DFT results

| crystal | system | theory | remark | F 1s core-level binding energy (CLBE, from the surface's pre-adsorption vacuum level, aligned to one measured peak) [eV] |
|---|---|---|---|---|
| bare monoclinic HfO2(-111) | F atom (in F5W; bonded to W, and to Hf of the surface; F-W 2.13 Å, F-surface Hf 2.17 Å) of the adsorbed product of the step WF6 → WF5* + F*, coverage 0.76 per nm² | PBEsol ΔSCF on r2SCAN+rVV10 geometries | its lab check passed, but had no case like this; the product may have lower forms | 690.35 |